Simulation summary

When Hf0.5Zr0.5O2 in the tetragonal P42/nmc structure with Sr replacing 3.12% of the cations, charge-balanced by vacancies on 1.56% of the O sites (epitaxial constraint: polar phase (001), biaxial strain +1%, orientation of lowest energy for this phase, 1 SQS, Zr16Hf15SrO63) is calculated with HSE06 on r2SCAN+rVV10 geometries (remark: not checked against measurements; the tetragonal cell is distorted, and is tetragonal only on average), the theoretical Eg (counting any defect levels) is 5.5 eV. When one impact of a neutral 14.3 eV Xe atom on adsorbate-free Pt(111) (incidence angle 45° from the surface normal, impact parameters 1.09 and 1.00 Å to two top-layer Pt atoms, slab at 0 K, at peak force on the projectile) is calculated with PBEsol on r2SCAN geometries (remark: not checked against measurements; one trajectory, not a mean), the system potential energy measured from that of the unperturbed target and the free projectile is 5.54 eV.